Computed values

- monoclinic Co2 Sn5 Y4 (C2/m, No. 12): r2SCAN net magnetic moment μ 0.00 μ_B/atom
- monoclinic Ag2 F5 Mn1 (C2/c, No. 15): r2SCAN+U net magnetic moment μ 0.00 μ_B/atom